Within r²SCAN, tetragonal Ba$_{2}$MgPt$_{4}$Ga$_{3}$ (P$\bar{4}$m2, No. 115) is found to have an average net Bader charge per Ba atom of 1.29 e, an average net Bader charge per Mg atom of 1.53 e, an average net Bader charge per Pt atom of -1.34 e and an average net Bader charge per Ga atom of 0.42 e. Within r2SCAN+U, tetragonal K$_{3}$NiBrF$_{6}$ (P4/mbm, No. 127) is found to have an average net Bader charge per K atom of 0.89 e, an average net Bader charge per Ni atom of 1.87 e, an average net Bader charge per Br atom of -0.77 e and an average net Bader charge per F atom of -0.63 e. Within r²SCAN, rhombohedral Co$_{3}$IrSb$_{12}$ (R$\bar{3}$, No. 148) is found to have an average net Bader charge per Co atom of -0.22 e, an average net Bader charge per Ir atom of -0.89 e and an average net Bader charge per Sb atom of 0.13 e. monoclinic MgFeCr$_{4}$O$_{8}$ (Cm, No. 8) was studied in r2SCAN+U, where its average net Bader charge per Mg atom equals 1.75 e, its average net Bader charge per Fe atom equals 1.44 e, its average net Bader charge per Cr atom equals 1.85 e and its average net Bader charge per O atom equals -1.33 e. triclinic HfZr$_{3}$Nb (P$\bar{1}$, No. 2) was studied in r²SCAN, where its average net Bader charge per Hf atom equals -0.18 e, its average net Bader charge per Zr atom equals 0.29 e and its average net Bader charge per Nb atom equals -0.69 e. Within r²SCAN, TbAl4 (Imma) is found to have an average net Bader charge per Tb atom of 1.21 e and an average net Bader charge per Al atom of -0.30 e. Within r²SCAN, tetragonal Ca$_{4}$Pt (I4$_{1}$/amd, No. 141) is found to have an average net Bader charge per Ca atom of 0.97 e and an average net Bader charge per Pt atom of -3.31 e. Br2 Cl4 Cs2 U1 (I4/mmm) was studied in r2SCAN+U, where its average net Bader charge per Cs atom equals 0.89 e, its average net Bader charge per U atom equals 2.36 e, its average net Bader charge per Br atom equals -0.68 e and its average net Bader charge per Cl atom equals -0.69 e. tetragonal La$_{5}$Ru$_{2}$Ag (I4/mcm, No. 140) was studied in r²SCAN, where its average net Bader charge per La atom equals 1.00 e, its average net Bader charge per Ru atom equals -1.73 e and its average net Bader charge per Ag atom equals -1.53 e. monoclinic Pr$_{2}$(I$_{2}$O$_{6}$)(IO$_{3}$)$_{4}$ (P2$_{1}$/c, No. 14) was studied in r²SCAN, where its average net Bader charge per Pr atom equals 2.36 e, its average net Bader charge per I atom equals 2.72 e and its average net Bader charge per O atom equals -1.17 e. Within r²SCAN, tetragonal BaYCu$_{2}$O$_{5}$ (P4/mmm, No. 123) is found to have an average net Bader charge per Ba atom of 1.58 e, an average net Bader charge per Y atom of 2.25 e, an average net Bader charge per Cu atom of 1.22 e and an average net Bader charge per O atom of -1.25 e. monoclinic Zr$_{2}$CrSi$_{2}$ (C2/m, No. 12) was studied in r²SCAN, where its average net Bader charge per Zr atom equals 1.38 e, its average net Bader charge per Cr atom equals 0.20 e and its average net Bader charge per Si atom equals -1.48 e. triclinic BiCuW$_{2}$O$_{8}$ (P$\bar{1}$, No. 2) was studied in r²SCAN, where its average net Bader charge per Bi atom equals 2.15 e, its average net Bader charge per Cu atom equals 0.83 e, its average net Bader charge per W atom equals 3.06 e and its average net Bader charge per O atom equals -1.14 e. Within r²SCAN, La2RhPt3Ga4 (P-4m2) is found to have an average net Bader charge per La atom of 1.66 e, an average net Bader charge per Rh atom of -0.68 e, an average net Bader charge per Pt atom of -1.41 e and an average net Bader charge per Ga atom of 0.39 e. monoclinic RbFeP$_{2}$O$_{7}$ (P2$_{1}$/c, No. 14) was studied in r2SCAN+U, where its average net Bader charge per Rb atom equals 0.90 e, its average net Bader charge per Fe atom equals 2.09 e, its average net Bader charge per P atom equals 3.88 e and its average net Bader charge per O atom equals -1.54 e. monoclinic AgC$_{12}$N$_{2}$H$_{8}$Cl (C2, No. 5) was studied in r2SCAN+rVV10, where its average net Bader charge per Ag atom equals 0.59 e, its average net Bader charge per C atom equals 0.17 e, its average net Bader charge per N atom equals -1.30 e, its average net Bader charge per H atom equals 0.08 e and its average net Bader charge per Cl atom equals -0.66 e.